formula & symmetry & theory & E$_{form}$ [eV/atom] \\
\hline
CaPd$_{12}$Bi$_{3}$ & No. 123 & DFT (r2SCAN) & -0.3 \\